DFT results

Task: estimate the r²SCAN result for rhombohedral O₂SiV (space group No. 166).
Answer: calculated energy gap 0.00 eV

Task: estimate the r²SCAN result for MoP (space group Pnma) (remark: doubtful: the average over energy may be far from the value at the Fermi level itself, and can even change the other way).
Answer: density of states within about 0.4 eV of the Fermi energy 0.541 states/eV per atom